## AlLaO₃ in I4/mcm, P = 9 GPa
GGA-PBE results
remark: doubtful: it includes the strain energy of another functional's geometry
H − H(Pm3̄m): -1.59 meV per atom

## cubic ZrSrO₃, p = 5 GPa, initial space group Pmmm
MACE-MPA-0 (machine-learned potential) results
H − H(Pm3̄m): 0.00 meV per atom

## rhombohedral BaTiO3 in R3m, at 4 GPa
PW91 results
H − H(Pm3̄m): -6.22 meV per atom

## SrSnO3 in Imma, at 7.5 GPa
GGA-PBE results
H − H(Pm3̄m): -47.79 meV per atom

## Te in P3₂21, P = 4 GPa
AM05 results
remark: doubtful
H − H(Pm3̄m): -15.14 meV per atom

## cubic perovskite SnPbO₃, p = 4 GPa, initial space group Pmmm
GGA-PBEsol results
H − H(Pm3̄m): 0.00 meV per atom

## bcc Sn, P = 0.5 GPa
GFN1-xTB (tight binding) results
H − H(Pm3̄m): -690.1 meV per atom